Simulation summary

When a neutral H interstitial in Pt$_4$CaGe$_2$ (P4$_2$/mnm) (28-site supercell, all Δμ = 0 relative to the elemental phases) is calculated with r²SCAN+SOC (remark: doubtful: it includes the strain energy of another functional's geometry), the E$_{form}$ is 0.50 eV.

When the neutral As self-interstitial in GaIn$_2$As$_3$ (P2$_1$) (24-site supercell, all Δμ = 0 relative to the elemental phases) is calculated with DFT-LDA (remark: doubtful: it includes the strain energy of another functional's geometry), the E$_{form}$ is 1.99 eV.

When the neutral B self-interstitial in Pd$_6$Ba$_2$BSb (C2/m) (30-site supercell, all Δμ = 0 relative to the elemental phases) is calculated with r²SCAN+SOC (remark: doubtful: it includes the strain energy of another functional's geometry), the E$_{form}$ is 0.73 eV.

When a neutral Zn-on-Ag antisite in Au4AgZn2Al (R-3m) (32-atom cell, from the pure elements) is calculated with r2SCAN meta-GGA, the E$_{form}$ is -0.22 eV.